Calculated properties

C₁₀H₁₂O₄S (P2₁)
functional: r2SCAN+rVV10
hole effective mass along the b axis: 1.7 m0
hole mass 2° off the a-axis: 23 m0

Mn₃Ir (P4/mmm)
functional: DFT-r2SCAN
spontaneous magnetization: 0.78 T
spin polarization at the Fermi level: -37 %

Rh₅Sb (Cmmm)
functional: DFT-r2SCAN
imaginary dielectric function ε2 (interband only) at 0.5 eV: 112
imaginary dielectric function ε2 (interband only) at 0.75 eV: 89
imaginary dielectric function ε2 (interband only) at 1 eV: 74
imaginary dielectric function ε2 (interband only) at 1.25 eV: 65
imaginary dielectric function ε2 (interband only) at 1.5 eV: 47
imaginary dielectric function ε2 (interband only) at 2 eV: 29

SrIn2F6 (C2/c)
functional: DFT-r2SCAN
NN In–F separation: 2.08 angstrom
NN Sr–F separation: 2.42 angstrom